Computed values

ZnSeO3 (Pnma), P substituting for O (1-fold site), 4.17% P; DFT (r2SCAN); a 6.027 angstrom; lattice constant b 7.763 angstrom; lattice constant c 5.131 angstrom; mean distance between the dopant and the closest atom 2.227 angstrom; lattice volume change on a per-atom basis 4.745 %